formula  symmetry  system  functional  remark  result
trigonal Ir2Al3  P-3m1  neutral iridium self-interstitial, supercell size: 45 atoms, chemical potential limit: Al-rich  DFT (r2SCAN)  -  defect formation enthalpy ΔH_f -0.16 eV
Zr4InTe8  R-3m  neutral Zr vacancy (site 1 of 2), 26-atom cell  DFT (r2SCAN)  -  mean radial shift ⟨Δr⟩ of the defect's first neighbours (negative if inward) -0.128 Å; maximum host-atom displacement 0.739 Å
tetragonal RuIrCu2Al8  P422  cobalt on the copper site (next to 8 Al and 2 Ru), substituted fraction x = 1/8  DFT (r2SCAN)  -  a-axis length 5.942 Å; c-axis lattice parameter 5.137 Å; ⟨d⟩ from the doped site to its 10 NNs 2.492 Å; relative change in volume per atom 0.044 %
monoclinic In3Al3As2Sb4  Cm  neutral aluminum vacancy (next to 2 As and 2 Sb), 36-atom cell, chemical potentials of the pure elements  PBEsol+D3(BJ)  doubtful: it includes the strain energy of another functional's geometry  defect formation enthalpy ΔH_f 2.12 eV